Computed values

- GaBe₂AgTe₄ [No. 82]: HSE06+D3 calculated least direct gap 1.76 eV, calculated band gap with spin-orbit coupling 1.34 eV, density 5.90 g/cm³, energy above competing phases 30 meV/atom